When pseudomorphic Ru on TiN(111) with a full monolayer of O on the next N sites (1-monolayer film) is calculated with r²SCAN+rVV10 (remark: an idealized termination), the surface work function is 4.95 eV, the d_min(first layer–O_sub) is 2.15 Å, the atoms-in-molecules (AIM) charge per atom of the first layer is 0.22 e, the layer-resolved Hirshfeld spin moment per atom of the top layer, absolute value is 2.63 Bohr magnetons and the top-layer d-band center, εd − EF is -0.94 eV.
We ran RPBE//r²SCAN+rVV10 on the reaction P(SiH3)3(g) + Cl* → P(SiH3)2* + SiH3Cl(g) (exchange with a surface group; the two bonds swap partners) at a surface Ge atom next to Ge on Si(001) surface with a 2×1 surface unit cell and Cl termination (2.36 nm² surface cell) (remark: not checked against measurements; includes a rearrangement after desorption) and found that its desorption energy of the volatile product is -1.58 eV.
When the reaction NCl₃⁺(g) → NCl₂(g) + Cl⁺(g) is calculated with ωB97M-V//ωB97X-D3(BJ) (remark: not checked against measurements), the D(0 K) is 4.95 eV.
We ran optB88-vdW//rev-vdW-DF2 on the reaction cyclo[CH2CH2CHCHCH]* → CpH* + H* on N-terminated ε-TaN(10-11) (remark: not checked against measurements) and found that its reaction energy at infinite separation of the adsorbed species is -0.77 eV.
When gaseous Ir(acac)(C2H4) (name: (acetylacetonato)(ethylene)iridium) is calculated with ωB97M-V//ωB97X-D3(BJ), the Ir 5d contribution to the orbital occupied by the extra electron at the optimized anion geometry is 74 %, the Ir 6s contribution to the orbital occupied by the extra electron at the optimized anion geometry is 16 %, the C 2p contribution to the orbital occupied by the extra electron at the optimized anion geometry is 6 % and the r_rms of the extra electron's orbital in the relaxed anion is 1.4 Å.
When the reaction Ru(EtCp)(dmpd)* → Ru(dmpd)* + (EtCp)* on Ru(0001) precovered with 10.1 H per nm² (1.59 nm² cell, dmpd: 2,4-dimethylpentadienyl) is calculated with optB88-vdW//rev-vdW-DF2 (remark: the same calculation in rev-vdW-DF2 missed its lab check on clean surfaces' barriers; the layer rearranges into a higher form than its reference, and a lower one may exist; the search may have missed a lower arrangement of the layer; DFT didn't follow the whole path; the saddle is mainly another motion than the bond's breaking), the energy barrier for the surface reaction from the adsorbed initial state is 1.72 eV.
We ran ωB97M-V//r²SCAN+rVV10 on the ligand transfer O* + Htfac → O-H* + tfac* (tfac = trifluoroacetylacetonate), which hands tfac to a top Zn atom (originally bonded to 3 O) on clean wurtzite ZnO(101̄0) surface (1.34 nm² surface cell) (remark: not checked against measurements; a higher saddle may lie on the way; a lower path may exist; the saddle covers only a later part of the step; the saddle may be that of another motion) and found that its barrier height measured from the initial state of the reaction path is 0.09 eV, its ETS − E_separated reactants is -1.92 eV and its overall energy barrier (largest energy rise from any state to any later state) is 0.09 eV.
When the reaction SiCl2(g) → SiCl2* (addition to dangling bonds; the Si atom bridges the two sites) at the two atoms of one dimer (bare Si and bare Si) on otherwise H-passivated Si(001)-2×1 surface (2.36 nm² surface cell) is calculated with transition-state theory on rev-vdW-DF2//r²SCAN+rVV10 (remark: r2SCAN+rVV10 missed its lab check on barriers; a lower path may exist), the log k (base 10, s⁻¹) referenced to the adsorbed state, T = 400 °C is 6.6, the log k (base 10, s⁻¹) referenced to the adsorbed state, T = 600 °C is 7.9, the log k (base 10, s⁻¹) referenced to the adsorbed state, T = 800 °C is 8.7 and the log k (base 10, s⁻¹) referenced to the adsorbed state, T = 1000 °C is 9.3.
We ran r²SCAN on an O atom (bonded to 4 In; 3.24 Å from the defect) at interstitial H (charge -1; as a hydroxyl; nearest metals In at 2.6 Å, In at 2.7 Å, In at 2.8 Å, In at 2.8 Å and In at 3.1 Å) in amorphous In2O3 (remark: such values missed their lab check; a learned potential made the glass; it may ionize in a larger cell; metals trap two of the electrons, and in HSE06 such forms are almost never as stable as charge +1; includes a lasting rearrangement of the glass) and found that its ¹⁷O quadrupole coupling C_Q (eQV_zz/h) is -1.68 MHz and its EFG asymmetry parameter η is 0.43.
When an O atom (bonded to 3 In and 1 Zn at 1.97 to 2.30 Å) in In-Ga-Zn oxide (amorphous, 2:2:1 metal atomic ratio) (pristine, quenched model 7) is calculated with r²SCAN (remark: such values missed their lab check; a learned potential made the glass), the ¹⁷O quadrupole coupling C_Q (eQV_zz/h) is -2.71 MHz and the EFG asymmetry parameter η is 0.10.
We ran r²SCAN on r²SCAN+rVV10 geometries on an unsupported (001) nanosheet comprising 6 cationic layers of orthorhombic Pca21-Hf₀.₅Zr₀.₅O₂ (c as the polar axis, Hf layers alternating with Zr layers, 26 Å² surface cell with 4 H₂O added to each side and 1 H⁺ removed from the positive side and placed on the negative side) (remark: not checked against measurements) and found that its surface energy σ (mean of both faces, relative to the crystal and free H2O at 0 K) is -0.98 J/m^2, its E_rel w.r.t. monoclinic P21/c bulk and H₂O(g) at 0 K is -215.6 meV per cation and its E_rel of the parent crystal (reference: bulk monoclinic P21/c) is 55.3 meV per cation.
We ran HSE06//r²SCAN+rVV10 on the reaction O(surface) + H2S(g) → S(surface) + H2O(g) on initially bare monoclinic HfO2(-111), after replacing 1.5 O per nm² by S (1.31 nm² cell) (remark: not checked against measurements) and found that its average reaction energy from zero to this coverage is -0.43 eV and its mean ΔE_rxn from 0.8 nm⁻² up to this coverage is -0.36 eV.
When the reaction aniline → NHPh* + H* (by N-H scission, opening one of the surface's Si-N bonds) on amorphous Si3N4 with 4.3 F and 4.3 NH per nm² (1.16 nm² cell, gas at 10 Pa) is calculated with transition-state theory on optB88-vdW//r²SCAN+rVV10 (remark: r2SCAN+rVV10 missed its lab check on sticking probabilities; its edge-sharing tetrahedra may be unusually reactive; one patch of a glass that a learned potential made; the slab has a lower form), the Ea(from adsorbed state, 250 °C) in the Arrhenius rate law is 1.10 eV, the common logarithm of the forward reaction rate coefficient (per second, from the adsorbed state) at 250 °C is 2.3, the log10(k_rev/s⁻¹) at 250 °C is -1.1 and the log10 of the site-normalized forward reaction rate in s⁻¹ at 250 °C, treating the reaction as irreversible is -3.5.
We ran HSE06 on r²SCAN geometries on an O atom (bonded to 1 Ga and 2 Zn; 2.88 Å from the defect) at interstitial H (charge +1; as a hydroxyl; nearest metals Ga at 2.4 Å, Zn at 2.4 Å, Zn at 2.6 Å, Ga at 3.2 Å and Zn at 3.4 Å) in In-Ga-Zn oxide (amorphous, 1:3:6 metal atomic ratio) (remark: such values missed their lab check; a learned potential made the glass) and found that its ¹⁷O quadrupole coupling C_Q (eQV_zz/h) is 5.01 MHz.
When a complex of a vacancy on the Zr sublattice and F on the O site in monoclinic zirconia (charge -3, on the O site with 3 Zr at 2.05 to 2.16 Å, atom: O with 3 Zr at 2.04 to 2.17 Å, 2.5 Å from the defect) is calculated with r²SCAN ΔSCF (remark: such values missed their lab check), the O 1s core-level shift relative to the same site in the perfect crystal is -1.22 eV, the O 1s core-level binding energy shift relative to the average over O sites in the perfect crystal is -1.00 eV, the initial-state term of ΔEB(O 1s) (defective minus perfect crystal, same site) is -1.19 eV and the final-state contribution to the O 1s core-level shift relative to the same site in the perfect crystal is -0.03 eV.
When the gas-phase ion-pair formation e⁻ + CuCp(CO) → Cu(CO)⁺ + Cp⁻ + e⁻ is calculated with ωB97M-V//ωB97X-D3(BJ) (remark: not checked against measurements), the 0 K thermochemical limit for the reaction is 8.47 eV.